Computed values

LDA gives wurtzite GaN with P on 8.33% of the anion sites (stress-free, Ga48P4N44 cell) (remark: the same calculation in r2SCAN+rVV10 missed its lab check) an ordinary component of the high-frequency dielectric tensor, E ⊥ c of 6.19 and an optical dielectric constant along the c-axis of 6.52.

r2SCAN molecular dynamics gives the recoil ejection of GeBr from the surface of initially clean Ge(100)-p(2×2) (asymmetric dimers) with 0.8 HBr/nm² added (kick along the outward normal to the group GeBr as a whole, which has 3 Ge-Ge bonds to the surface and whose Ge lies 2.23 Å below the highest atom, 1.28 nm² cell at 0 K, one trajectory after a recoil of 7.327 eV) an outward z-displacement of GeBr at time 181.19 fs of 3.51 Å, an outward z-displacement of GeBr at time 225.19 fs of 4.00 Å and an outward z-displacement of GeBr at time 275.79 fs of 4.51 Å.

r²SCAN predicts that one H₂O added to a-In-Ga-O (In:Ga = 1:5), either as a molecule or as 2 OH (remark: a learned potential made the glass; not checked against measurements, and a related check on crystals missed) has a standard deviation over sites neighbouring voids of the molecule → 2 OH dissociation energy of 0.26 eV.

r2SCAN+rVV10 gives a shorted capacitor of polar (Pca21) Hf0.5Zr0.5O2 (001) between Si-ended CoSi2(001) electrodes (8 cation planes thick, ordered alloy, fluorite-type CoSi2 strained to fit the film, abrupt single-domain model, polarization counted from cubic fluorite, with 1/2 F added for each outermost cation at its top interface, polarized away from the top interface) (remark: not checked against measurements; the electrode is strained by up to 5.1%; an electrode reconstructed) an Ez in the film (+z along the out-of-plane polarization) of 0.1 MV/cm.

RPBE//rev-vdW-DF2 predicts that H transfer from adsorbed SiH₃CH₃ to the surface, leaving adsorbed SiH₂CH₃, on Si-terminated C54-TiSi₂(111) already bearing 4.4 CH₃CH(CH₃)O per square nanometer (1.36 nm² cell) (remark: the layer has a lower arrangement that the search missed; the saddle has no imaginary mode on a rigid slab; the surface itself rearranges; counts from the reactant's rearranged layer; the top may be too high, as its layer is in a higher form than the reactant's; the search may have missed a lower arrangement of the layer; a reactant or product has no intact minimum; it binds differently on the clean surface; the clean surface's value is doubtful) has an ETS(covered) − ETS(clean), both relative to the gas phase of 1.95 eV.

HSE06 ΔSCF on r2SCAN+rVV10 geometries gives a C atom (in C4H12HfN2; bonded to 3 H and N; one of 4 alike) of the adsorbed product of the step O-H* + O-Hf(NMe2)3* → (O)2Hf(NMe2)2* + HNMe2 (earlier: Hf(NMe2)4 binds at O-H and loses NMe2 as HNMe2) on a-HfO₂ with OH coverage of 6.7 nm⁻² (coverage 0.84 per nm²) (remark: its lab check passed, but had no case like this; one small patch, and a learned potential made the glass; the product may have lower forms) a binding energy Eb of the carbon 1s level with respect to the vacuum level of the surface without adsorbates (calibrated to one measured line) of 289.67 eV.

HSE06 gives Mg on In's site next to Mo on In's site in bixbyite In2O3 [Ia-3] (charge +1, spin 1/2, on the In site with 6 O at a mean 2.18 Å and the In site with 6 O at a mean 2.19 Å, about C1 symmetry, nucleus: Mo with 6 O at 1.81 to 2.20 Å, part of the defect and with the most spin) a local spin population from Voronoi analysis of 0.819 electrons, a Ns↑ − Ns↓ in the atom's PAW sphere of 0.004 electrons, a d-orbital spin population in the atom's PAW sphere of 0.758 electrons and a Nf↑ − Nf↓ in the atom's PAW sphere of 0.001 electrons.

LAK ΔSCF on r2SCAN geometries predicts that a random atom in amorphous In-Ga oxide (In:Ga = 3:1) (defect-free) (remark: not checked against measurements; a learned potential made the glass) has an In 3d ⟨ΔEb⟩ over 16 sites (zero at the mean In binding energy of the film without defects) of 0.02 eV, an In 3d core-level binding energy shift relative to the In average in the defect-free film (minimum over 16 sites) of -0.33 eV, an In 3d BE shift vs. the defect-free film's In mean (highest of 16 sites) of 0.36 eV, a 1-standard-deviation spread of the In 3d XPS chemical shift over 16 sites of 0.23 eV, an In 3d core-level shift (CLS) averaged over the 10 sites with 5 O as bonded neighbours and referenced to the mean In binding energy in the defect-free film of 0.08 eV and an In 3d core-level shift (CLS) averaged over the 6 sites with 6 O as bonded neighbours and referenced to the mean In binding energy in the defect-free film of -0.08 eV.

LDA on r2SCAN+rVV10 geometries predicts that an isolated slab with 6 metal-atom layers built from bulk P21/c ZrO₂ in the (1̄11) orientation (with 2 H2O taken up on each face, doped with 2 Al for Zr and 1 O vacancy per 44 Å² cell, dopants in the second cation layer) (remark: not checked against measurements; sensitive to the arrangement of H) has a doping-induced change in the vacuum level difference (dopant-side surface minus opposite surface) of -0.31 eV.

r2SCAN with semicore states predicts that an In atom (bonded to 5 O at 2.04 to 2.52 Å) in amorphous InGaZnO₄ cooled from the melt at 3 K/ps (defect-free, quenched sample 6) (remark: such values missed their lab check, which had only other elements; a learned potential made the glass) has a quadrupole coupling constant C_Q of ¹¹⁵In of -286 MHz.

rev-vdW-DF2 gives the reaction CNH2* → NH2* + C* on Al/Cu-terminated θ-CuAl2(101) (remark: not checked against measurements; the surface itself rearranges) an energy change of the surface reaction, each species adsorbed on its own of -0.77 eV.

HSE06 predicts that Bi on Si's site next to C on Si's site in diamond cubic Si [Fd-3m] (charge 0, spin 1/2, about C3v symmetry) has a total spin population on the Bi atoms of 0.08 electrons, a total spin population on the C atoms of 0.31 electrons and a total spin population on the Si atoms of 0.61 electrons.

HSE06-D3(BJ)//r2SCAN+rVV10 gives the reaction O-AlMe(OiPr)* + OH → O-AlMe(OCMe2)* + H2O (hydrogen abstraction by a radical; following O-H* + AlMe2(OiPr) → O-AlMe(OiPr)* + CH4; the grafted Al is bonded to one O and one OH of the surface) on hydroxylated α-cristobalite SiO₂(101) (single silanols, 4.9 OH/nm²) (1.63 nm² cell) (remark: not checked against measurements) an overall reaction energy ΔE (isolated reactants → isolated products) of -1.12 eV, a pre-desorption reaction energy E_rxn (vs. separated reactants) of -1.72 eV and a ΔE_des (gaseous product) of 0.60 eV.

HSE06 predicts that an O atom (bonded to 3 Si at 1.72 to 1.84 Å; 4.8 Å from the defect's centre; 5.9 Å into the amorphous SiO2 from the other interface) at an O vacancy (charge +2; 4.6 Å into the amorphous SiO2 from the interface) in a stack of 4H-SiC(11̄00)/SiO₂ interface structure (remark: one small model of the interface; atoms move off their sites) has a ground-state intrinsic atomic orbital charge q_IAO of O of -0.86 e.

r2SCAN+rVV10 predicts that Al₀.₇₅Sc₀.₂₅N, layered hexagonal, buckling suppressed by constraint, cation-site dopants Zn (4.17%) and Hf (4.17%) (stress-free, one quasi-random Al32Sc12Hf2Zn2N48 cell) (remark: not checked against measurements) has an energy relative to the wurtzite phase of 94.0 meV per formula unit.

harmonic transition-state theory on rev-vdW-DF2 gives Rh(CH₃)(CO)₂* dissociation into Rh(CO)₂* and CH₃* on Rh(100) (remark: this method missed its lab check on barriers) a log10(kf/s⁻¹) at 200 °C of 12.3, a log10(kf/s⁻¹) at 300 °C of 12.4, a log10(kf/s⁻¹) at 400 °C of 12.4 and a log10 kb (s⁻¹ per site, unit coverages) at 300 °C of 10.5.